1. zirconium nickel antimonide Zr2Ni2Sb (No. 127), (101) slab, 9.6 Å thick film: DFT (PBEsol) surface energy 1.84 J/m2
2. Ag2AsS3 (No. 44), (010) slab, 11.4 Å thick film: DFT (r2SCAN) surface energy 0.24 J/m2
3. manganese selenide (No. 194), (11-20) slab, 5.6 Å thick film: DFT (r2SCAN) (remark: not the ground state; doubtful: it includes the strain energy of another functional's geometry) surface energy 0.63 J/m2
4. V-Ag compound V3Ag2 (No. 139), (110) slab, 8.5 Å thick film: hybrid DFT (HSE06) (remark: doubtful: it includes the strain energy of another functional's geometry) surface energy 1.70 J/m2
5. Mg-Pd-Ga-Al compound Mg4Pd2GaAl (No. 187), (11-20) slab, 10.9 Å thick film: PET-OMAD-S (machine-learned potential) surface energy 1.12 J/m2
6. strontium copper selenide SrCu2Se2 (No. 164), (11-20) slab, 8.2 Å thick film: hybrid DFT (HSE06) surface energy 0.40 J/m2
7. Pt-Cu compound Pt3Cu (No. 166), (10-10) slab, 3.9 Å thick film: N12 (remark: doubtful: it includes the strain energy of another functional's geometry) surface energy 1.92 J/m2
8. Mg-Ag-Al compound MgAg4Al2 (No. 166), (0001) slab, 6.9 Å thick film: DFT (r2SCAN) surface energy 0.80 J/m2